Relaxed structures from a DFT study of the recoil ejection of Cl from the surface of initially bare Mo(100), then modified (added Cl: 1.3 per nm²)

They can include metastable forms, forms that only their symmetry keeps from distorting, and reference structures, such as a clean host or a free molecule. Many lattices were held, and may come from another functional. Learned potentials proposed many of the starting structures, and made any amorphous part.

A slab (1 Cl and 56 Mo atoms), relaxed in r2SCAN with the first 16 atoms held:
57
Lattice="8.8926 0 0 0 8.8926 0 0 0 25.5" pbc="T T F"
Mo 2.223 0 2
Mo 6.67 0 2
Mo 0 2.223 2
Mo 4.446 2.223 2
Mo 2.223 4.446 2
Mo 6.67 4.446 2
Mo 0 6.67 2
Mo 4.446 6.67 2
Mo 0 0 3.572
Mo 4.446 0 3.572
Mo 2.223 2.223 3.572
Mo 6.67 2.223 3.572
Mo 0 4.446 3.572
Mo 4.446 4.446 3.572
Mo 2.223 6.67 3.572
Mo 6.67 6.67 3.572
Mo 2.224 0.005 5.114
Mo 6.67 0.002 5.111
Mo -0.001 2.221 5.111
Mo 4.446 2.218 5.114
Mo 2.223 4.451 5.124
Mo 6.669 4.453 5.115
Mo 0.001 6.663 5.115
Mo 4.446 6.665 5.124
Mo 4.447 0.001 6.695
Mo 8.891 0.002 6.705
Mo 2.223 2.223 6.695
Mo 6.671 2.221 6.705
Mo 4.449 4.445 6.692
Mo 8.891 4.446 6.702
Mo 2.22 6.671 6.693
Mo 6.671 6.67 6.702
Mo 2.222 0.003 8.25
Mo 0.003 2.226 8.252
Mo 4.447 2.221 8.25
Mo 2.223 4.446 8.265
Mo 6.67 4.445 8.255
Mo -0.001 6.671 8.255
Mo 4.447 6.67 8.265
Mo 6.666 8.89 8.252
Mo 8.889 0.006 9.837
Mo 2.227 2.23 9.844
Mo 6.673 2.218 9.837
Mo 4.455 4.428 9.837
Mo 2.214 6.687 9.837
Mo 4.443 8.886 9.843
Mo 8.89 4.412 9.854
Mo 6.672 6.704 9.854
Mo 2.269 0.255 11.278
Mo 4.401 1.969 11.278
Mo 2.267 4.711 11.282
Mo 6.651 4.741 11.271
Mo 0.019 6.375 11.271
Mo 4.403 6.404 11.282
Mo 6.704 0.293 11.355
Mo 8.857 1.931 11.356
Cl 7.78 1.113 13.461
